Computed values

* LiSb3O4Br2 [Amm2], +2% biaxial strain in the (100) plane: r2SCAN electron band mass 0.55 m0
* SOI₂ [P2₁/m]: r2SCAN+D3(BJ) electron band mass 1.03 m0
* LuMoN₃ [Ama2]: HSE06 (remark: doubtful) electron band mass 1.09 m0
* RbNbI5Cl [P1]: PBEsol (remark: doubtful) electron band mass 1.08 m0